[GGA-PBEsol] Ga₃N₂P in P3m1 (remark: doubtful): orientationally averaged unscreened plasma frequency = 2.072 eV, basal-plane Drude plasma energy ħω_p = 2.269 eV, c-axis unscreened plasma energy = 1.607 eV, bulk resistivity × MFP, c direction = 118.0 10⁻¹⁶ Ω m²